Calculated properties

- tetragonal Fe$_2$CoAl in P4mm: r2SCAN permittivity at 633 nm (ε1) 5.5, permittivity at 633 nm (ε2) 27
- Pt2Ag3Zn4 in C2/m: r2SCAN permittivity at 633 nm (ε1) -17, permittivity at 633 nm (ε2) 9.5
- tetragonal CsLiZnPo$_2$ in I-4m2: r2SCAN+rVV10 electron effective mass 0.14 electron masses
- CuNbO3Cl in P-1: r2SCAN+U nearest neighbours (Nb–O) 1.77 Å, nearest neighbours (Cu–O) 1.91 Å, nearest neighbours (Cu–Cl) 2.29 Å